DFT results

According to optB86b-vdW, Pb5SSe4 in R3m has a calculated bandgap of 0.81 eV.
According to HSE06, TiGaSi in Cmcm (+1.6% [010] uniaxial strain, lateral dimensions fixed) has a lowest zone-centre optic mode frequency (negative when imaginary) of 101.1 1/cm.
At the HSE06 level, SnSi5N8 in Pm shows a calculated Eg (direct) of 4.696 eV.
At the HSE06 level, MnRuRhGe in F-43m shows a C44 of 112.5 GPa, a maximum local spin moment of 4.117 μ_B, a Poisson's ratio νH in the Hill approximation of 0.287, a longitudinal wave velocity of the polycrystalline aggregate of 5.925 km s⁻¹, a transverse acoustic velocity vT in polycrystalline form of 3.239 km s⁻¹ and a Debye characteristic temperature from elastic data of 450.6 K.
At the MS-B86bl level, NbPd in Pmma (remark: doubtful: it includes the strain energy of another functional's geometry) shows a formation energy of -0.32 eV atom⁻¹.
At the r²SCAN level, BaGeAs2O8 in C2/m ((001)-plane biaxial strain: -3%, cell clamped out of plane) (remark: doubtful: two programs disagree under PBEsol) shows an average nearest-neighbor distance of 1.773 Å.
At the r²SCAN level, Sc2TiMnAu8 in I4/mmm shows a density ρ of 13.91 g/cm3, an average nearest-neighbor distance of 2.815 Å, a lattice constant a of 4.942 Å, a c of 17.29 Å and an average Ti-site bond length (10 nearest neighbors) of 2.833 Å.
At the PET-OMat-S (machine-learned potential) level, ZrTiSi in I4/mmm shows a C44 of 78.19 GPa and a Poisson's ratio νH in the Hill approximation of 0.278.